{"formula": "rhombohedral intermetallic Y4Zn3In", "sg": "R-3m, no. 166", "case": "point defect V_Zn^{0} (8-fold site), 32-atom cell, chemical potentials of the pure elements", "xc": "PET-OMat-S (machine-learned potential)", "defect formation enthalpy ΔH_f [eV]": 1.52}
{"formula": "tetragonal intermetallic HfPdIn2", "sg": "P4/mmm, no. 123", "case": "point defect Hf_i^{0}, 32-atom cell, chemical potentials of the pure elements", "xc": "PBEsol", "defect formation enthalpy ΔH_f [eV]": 4.19}
{"formula": "trigonal tantalum tungsten aluminum carbide Ta5WAl2C4", "sg": "P-3m1, no. 164", "case": "point defect W_Ta^{0} (site 3 of 3), 48-atom cell, chemical potentials of the pure elements", "xc": "OFR2", "remark": "doubtful: it includes the strain energy of another functional's geometry", "defect formation enthalpy ΔH_f [eV]": 1.88}
{"formula": "monoclinic Pb4S5Se2Sn3", "sg": "Cm, no. 8", "case": "point defect Pb_Sn^{0} (site 3 of 3), 42-atom cell, chemical potentials of the pure elements", "xc": "r²SCAN-L", "remark": "doubtful: it includes the strain energy of another functional's geometry", "defect formation enthalpy ΔH_f [eV]": -0.55}
{"formula": "monoclinic Pt2S2SeTe", "sg": "P2/m, no. 10", "case": "point defect V_Se^{0}, 24-atom cell, chemical potentials of the pure elements", "xc": "r²SCAN-L", "remark": "doubtful: it includes the strain energy of another functional's geometry", "defect formation enthalpy ΔH_f [eV]": 1.66}
{"formula": "monoclinic AlAsIn5P5", "sg": "Cm, no. 8", "case": "point defect O_i^{0}, 36-atom cell, chemical potentials of the pure elements", "xc": "HSE06", "defect formation enthalpy ΔH_f [eV]": -2.29}
{"formula": "tetragonal ordered Sc2Ga2.5Al0.5", "sg": "P4/m, no. 83", "case": "point defect Al_Ga^{0} (9-fold site), 30-atom cell, chemical potentials of the pure elements", "xc": "r²SCAN", "defect formation enthalpy ΔH_f [eV]": 0.51}
{"formula": "Zn3Al2Sn3N8", "sg": "Pm", "case": "neutral Zn interstitial, 32-atom cell, from the pure elements", "xc": "mBEEF", "remark": "doubtful: it includes the strain energy of another functional's geometry", "defect formation enthalpy ΔH_f [eV]": 0.96}
{"formula": "rhombohedral PScSeZr", "sg": "R3m, no. 160", "case": "point defect V_Se^{0}, 52-atom cell, chemical potentials of the pure elements", "xc": "LDA", "remark": "doubtful: it includes the strain energy of another functional's geometry", "defect formation enthalpy ΔH_f [eV]": 4.32}
{"formula": "monoclinic indium gallium aluminum arsenide In3GaAl4As8", "sg": "Pm, no. 6", "case": "point defect V_As^{0} (site 8 of 8), 32-atom cell, chemical potentials of the pure elements", "xc": "SCAN", "remark": "doubtful: it includes the strain energy of another functional's geometry", "defect formation enthalpy ΔH_f [eV]": 3.14}
{"formula": "Ca2Cu4ZnGa3", "sg": "P-4m2", "case": "neutral Cu vacancy (site 3 of 3), 30-atom cell, from the pure elements", "xc": "HSE06", "remark": "doubtful: it includes the strain energy of another functional's geometry", "defect formation enthalpy ΔH_f [eV]": 0.48}
{"formula": "trigonal Ge2Nb3SiTi3", "sg": "P31m, no. 157", "case": "point defect Nb_Ti^{0}, 27-atom cell, chemical potentials of the pure elements", "xc": "r²SCAN", "defect formation enthalpy ΔH_f [eV]": 0.80}
{"formula": "trigonal GeI6Mn2", "sg": "P-31m, no. 162", "case": "point defect Cu_i^{0}, 27-atom cell, chemical potentials of the pure elements", "xc": "r²SCAN", "remark": "not the ground state; doubtful: it includes the strain energy of another functional's geometry", "defect formation enthalpy ΔH_f [eV]": 2.14}
{"formula": "cubic intermetallic NbIrNi4", "sg": "F-43m, no. 216", "case": "point defect V_Nb^{0}, 24-atom cell, chemical potentials of the pure elements", "xc": "r²SCAN", "defect formation enthalpy ΔH_f [eV]": 4.91}
{"formula": "tetragonal magnesium silver titanium selenide MgAg2TiSe4", "sg": "I-4, no. 82", "case": "point defect Ti_Mg^{0}, 32-atom cell, chemical potentials of the pure elements", "xc": "HSE06", "remark": "doubtful: it includes the strain energy of another functional's geometry", "defect formation enthalpy ΔH_f [eV]": 0.74}
{"formula": "Hf5ZrC3N3", "sg": "Amm2", "case": "neutral Zr-on-Hf antisite (next to 4 C and 2 N), 24-atom cell, from the pure elements", "xc": "HSE06", "remark": "doubtful: it includes the strain energy of another functional's geometry", "defect formation enthalpy ΔH_f [eV]": 0.03}
{"formula": "La3Te2S", "sg": "P-3m1", "case": "neutral La interstitial, 24-atom cell, from the pure elements", "xc": "rev-vdW-DF2", "remark": "doubtful: it includes the strain energy of another functional's geometry", "defect formation enthalpy ΔH_f [eV]": 3.49}
{"formula": "monoclinic copper gallium tin oxide CuGaSn3O8", "sg": "Cm, no. 8", "case": "point defect V_O^{0} (site 4 of 6), 26-atom cell, chemical potentials of the pure elements", "xc": "PBEsol", "defect formation enthalpy ΔH_f [eV]": 3.81}
{"formula": "triclinic Hf3S2Se6Zr", "sg": "P1, no. 1", "case": "point defect V_Se^{0} (site 4 of 4), 36-atom cell, chemical potentials of the pure elements", "xc": "rVV10", "remark": "doubtful: it relaxed to a cell whose proportions differ from the given one's by over 8%", "defect formation enthalpy ΔH_f [eV]": 2.95}
{"formula": "trigonal francium copper sulfide FrCu3S2", "sg": "P-3m1, no. 164", "case": "point defect S_Cu^{0}, 36-atom cell, chemical potentials of the pure elements", "xc": "HSE06", "remark": "doubtful: it includes the strain energy of another functional's geometry", "defect formation enthalpy ΔH_f [eV]": 2.31}
{"formula": "In7GaP3As5", "sg": "P1", "case": "neutral P vacancy (site 1 of 3), 32-atom cell, from the pure elements", "xc": "r²SCAN", "defect formation enthalpy ΔH_f [eV]": 2.81}
{"formula": "tetragonal intermetallic IrCo2Ni", "sg": "I-4m2, no. 119", "case": "point defect V_Ni^{0}, 32-atom cell, chemical potentials of the pure elements", "xc": "r²SCAN", "defect formation enthalpy ΔH_f [eV]": 1.78}
{"formula": "monoclinic ordered GaAs0.25Sb0.75", "sg": "Cm, no. 8", "case": "point defect V_Ga^{0} (site 1 of 6), 32-atom cell, chemical potentials of the pure elements", "xc": "LDA", "remark": "doubtful: it includes the strain energy of another functional's geometry", "defect formation enthalpy ΔH_f [eV]": 2.35}
{"formula": "orthorhombic barium gold silicide Ba2Au3Si", "sg": "Pmm2, no. 25", "case": "point defect Si_Au^{0} (next to 3 Au), 24-atom cell, chemical potentials of the pure elements", "xc": "PBEsol", "defect formation enthalpy ΔH_f [eV]": 0.19}